Calculated properties

| Crystal | Symmetry | Case | Method | Result |
|---|---|---|---|---|
| W0.75Au0.25 | Im-3m | random alloy | r2SCAN | mean atomic volume 16 Å³ per atom |
| monoclinic Bi<sub>3</sub>AcS<sub>6</sub> | P2<sub>1</sub>/m | H<sub>i</sub> defect, at the defect's most favorable μ limit | r²SCAN+rVV10 with HSE06 band edges | formation energy at the VBM for charge state +1 -0.12 eV; formation energy at the VBM for charge state -1 3.04 eV |
| monoclinic VPS<sub>4</sub>(0 0 1) | C2/m | terminated by 2 S over S | r²SCAN+rVV10 | magnetic moment within the atomic spheres of the uppermost V atoms 1.64 Bohr magnetons |
| hexagonal ZnTe (zinc telluride) | P6<sub>3</sub>mc | Te<sub>i</sub> defect | r²SCAN+rVV10 with HSE06 band edges | ε(2+/+) − E<sub>v</sub> 0.03 eV; E<sub>c</sub> − ε(2+/+) 2.30 eV; ε(+/0) − E<sub>v</sub> 0.36 eV; E<sub>c</sub> − ε(+/0) 1.96 eV; ε(0/2−) − E<sub>v</sub> 2.07 eV; E<sub>c</sub> − ε(0/2−) 0.25 eV |